Simulation summary

Formula, System, Theory, Remark, Result
gas-phase reaction MoI4 + H2 → MoHI3 + HI, -, transition-state theory on PBE0-D3(BJ), not checked against measurements; the saddle lies below the separated products; oxidative addition wasn't searched, base-10 logarithm of the per-molecule reaction rate in s⁻¹ at 200 °C and p(co-reactant) = 100 Pa -8.0; base-10 logarithm of the per-molecule reaction rate in s⁻¹ at 300 °C and p(co-reactant) = 100 Pa -5.7; base-10 logarithm of the per-molecule reaction rate in s⁻¹ at 400 °C and p(co-reactant) = 100 Pa -4.1
gas-phase reaction AlEt3 + HF → AlEt2F + C2H6, -, transition-state theory on r2SCAN-D4//PBE0-D3(BJ), not checked against measurements; the reactants first form a complex; the barrier from the reactants' complex may be much higher; at the collision or kT/h limit, base-10 logarithm of the per-molecule reaction rate in s⁻¹ at 200 °C and p(co-reactant) = 100 Pa 7.0
gas-phase reaction HfCp(NMe2)3 + HF → HfF(NMe2)3 + CpH, -, transition-state theory on r2SCAN-D4//PBE0-D3(BJ), not checked against measurements; the barrier from the reactants' complex may be much higher, base-10 logarithm of the per-molecule reaction rate in s⁻¹ at 200 °C and p(co-reactant) = 100 Pa 0.9; base-10 logarithm of the per-molecule reaction rate in s⁻¹ at 300 °C and p(co-reactant) = 100 Pa 1.2; base-10 logarithm of the per-molecule reaction rate in s⁻¹ at 400 °C and p(co-reactant) = 100 Pa 1.4
the gas-phase reaction SiH3Me + HF → SiH2MeF + H2, -, transition-state theory on r2SCAN-D4//PBE0-D3(BJ), not checked against measurements; the barrier from the reactants' complex may be much higher, base-10 logarithm of the per-molecule reaction rate in s⁻¹ at 200 °C and p(co-reactant) = 100 Pa -7.8; base-10 logarithm of the per-molecule reaction rate in s⁻¹ at 300 °C and p(co-reactant) = 100 Pa -5.8; base-10 logarithm of the per-molecule reaction rate in s⁻¹ at 400 °C and p(co-reactant) = 100 Pa -4.4
gas-phase reaction GeCl4 + H2O → GeCl3(OH) + HCl, -, transition-state theory on CCSD(T)//PBE0-D3(BJ), not checked against measurements; the barrier from the reactants' complex may be much higher, base-10 logarithm of the per-molecule reaction rate in s⁻¹ at 200 °C and p(co-reactant) = 100 Pa -8.2; base-10 logarithm of the per-molecule reaction rate in s⁻¹ at 300 °C and p(co-reactant) = 100 Pa -6.3; base-10 logarithm of the per-molecule reaction rate in s⁻¹ at 400 °C and p(co-reactant) = 100 Pa -4.8
gas-phase reaction ZnMe2 + HF → ZnMeF + CH4, -, transition-state theory on ωB97M-V//PBE0-D3(BJ), not checked against measurements; the barrier from the reactants' complex may be much higher, base-10 logarithm of the per-molecule reaction rate in s⁻¹ at 200 °C and p(co-reactant) = 100 Pa -0.3; base-10 logarithm of the per-molecule reaction rate in s⁻¹ at 300 °C and p(co-reactant) = 100 Pa 0.4; base-10 logarithm of the per-molecule reaction rate in s⁻¹ at 400 °C and p(co-reactant) = 100 Pa 1.0
the gas-phase reaction TiCp(NMe2)3 + HF → TiF(NMe2)3 + CpH, -, transition-state theory on ωB97M(2)//PBE0-D3(BJ), not checked against measurements; the barrier from the reactants' complex may be much higher, base-10 logarithm of the per-molecule reaction rate in s⁻¹ at 200 °C and p(co-reactant) = 100 Pa -3.8; base-10 logarithm of the per-molecule reaction rate in s⁻¹ at 300 °C and p(co-reactant) = 100 Pa -2.7; base-10 logarithm of the per-molecule reaction rate in s⁻¹ at 400 °C and p(co-reactant) = 100 Pa -1.9
gas-phase reaction WO2I2 + NH3 → WO2I(NH2) + HI, -, transition-state theory on ωB97M-V//PBE0-D3(BJ), not checked against measurements; the barrier from the reactants' complex may be much higher, base-10 logarithm of the per-molecule reaction rate in s⁻¹ at 200 °C and p(co-reactant) = 100 Pa -5.5; base-10 logarithm of the per-molecule reaction rate in s⁻¹ at 300 °C and p(co-reactant) = 100 Pa -4.1; base-10 logarithm of the per-molecule reaction rate in s⁻¹ at 400 °C and p(co-reactant) = 100 Pa -3.1
the gas-phase reaction SiH3(NsBu2) + H2O → SiH2(NsBu2)(OH) + H2, -, transition-state theory on PBE0-D3(BJ), not checked against measurements; the barrier from the reactants' complex may be much higher, base-10 logarithm of the per-molecule reaction rate in s⁻¹ at 200 °C and p(co-reactant) = 100 Pa -12.1; base-10 logarithm of the per-molecule reaction rate in s⁻¹ at 300 °C and p(co-reactant) = 100 Pa -9.7; base-10 logarithm of the per-molecule reaction rate in s⁻¹ at 400 °C and p(co-reactant) = 100 Pa -8.0
the gas-phase reaction Al(acac)3 + HF → AlF(acac)2 + Hacac, acac: acetylacetonato, transition-state theory on ωB97M(2)//PBE0-D3(BJ), not checked against measurements; the barrier from the reactants' complex may be much higher, base-10 logarithm of the per-molecule reaction rate in s⁻¹ at 200 °C and p(co-reactant) = 100 Pa -9.4; base-10 logarithm of the per-molecule reaction rate in s⁻¹ at 300 °C and p(co-reactant) = 100 Pa -7.2; base-10 logarithm of the per-molecule reaction rate in s⁻¹ at 400 °C and p(co-reactant) = 100 Pa -5.7
the gas-phase reaction AlI3 + HF → AlFI2 + HI, -, transition-state theory on ωB97M(2)//PBE0-D3(BJ), not checked against measurements; the reactants first form a complex; the barrier from the reactants' complex may be much higher, base-10 logarithm of the per-molecule reaction rate in s⁻¹ at 200 °C and p(co-reactant) = 100 Pa 5.4; base-10 logarithm of the per-molecule reaction rate in s⁻¹ at 300 °C and p(co-reactant) = 100 Pa 5.0; base-10 logarithm of the per-molecule reaction rate in s⁻¹ at 400 °C and p(co-reactant) = 100 Pa 4.8
gas-phase reaction Sn(OtBu)4 + NH3 → Sn(NH2)(OtBu)3 + tBuOH, -, transition-state theory on ωB97M(2)//PBE0-D3(BJ), not checked against measurements; the barrier from the reactants' complex may be much higher, base-10 logarithm of the per-molecule reaction rate in s⁻¹ at 200 °C and p(co-reactant) = 100 Pa -2.4; base-10 logarithm of the per-molecule reaction rate in s⁻¹ at 300 °C and p(co-reactant) = 100 Pa -1.5; base-10 logarithm of the per-molecule reaction rate in s⁻¹ at 400 °C and p(co-reactant) = 100 Pa -0.9
gas-phase reaction Ru(EtCp)Me(CO)2 + SiH4 → Ru(EtCp)H(CO)2 + SiH3Me, -, transition-state theory on CCSD(T)//PBE0-D3(BJ), not checked against measurements; oxidative addition wasn't searched, base-10 logarithm of the per-molecule reaction rate in s⁻¹ at 200 °C and p(co-reactant) = 100 Pa -22.5; base-10 logarithm of the per-molecule reaction rate in s⁻¹ at 300 °C and p(co-reactant) = 100 Pa -18.2; base-10 logarithm of the per-molecule reaction rate in s⁻¹ at 400 °C and p(co-reactant) = 100 Pa -15.2
gas-phase reaction Ga(iPr)3 + H2O → Ga(iPr)2(OH) + C3H8, -, transition-state theory on ωB97M(2)//PBE0-D3(BJ), not checked against measurements; the barrier from the reactants' complex may be much higher, base-10 logarithm of the per-molecule reaction rate in s⁻¹ at 200 °C and p(co-reactant) = 100 Pa -2.5; base-10 logarithm of the per-molecule reaction rate in s⁻¹ at 300 °C and p(co-reactant) = 100 Pa -1.6; base-10 logarithm of the per-molecule reaction rate in s⁻¹ at 400 °C and p(co-reactant) = 100 Pa -1.0
gas-phase reaction MoF6 + H2 → MoHF5 + HF, -, transition-state theory on CCSD(T)//PBE0-D3(BJ), not checked against measurements, base-10 logarithm of the per-molecule reaction rate in s⁻¹ at 200 °C and p(co-reactant) = 100 Pa -14.3; base-10 logarithm of the per-molecule reaction rate in s⁻¹ at 300 °C and p(co-reactant) = 100 Pa -11.0; base-10 logarithm of the per-molecule reaction rate in s⁻¹ at 400 °C and p(co-reactant) = 100 Pa -8.7
gas-phase reaction SiMe3(NHSiMe3) + H2O → SiMe3(OH) + SiMe3(NH2), -, transition-state theory on ωB97M-V//PBE0-D3(BJ), not checked against measurements; the barrier from the reactants' complex may be much higher, base-10 logarithm of the per-molecule reaction rate in s⁻¹ at 200 °C and p(co-reactant) = 100 Pa -10.8; base-10 logarithm of the per-molecule reaction rate in s⁻¹ at 300 °C and p(co-reactant) = 100 Pa -8.6; base-10 logarithm of the per-molecule reaction rate in s⁻¹ at 400 °C and p(co-reactant) = 100 Pa -7.1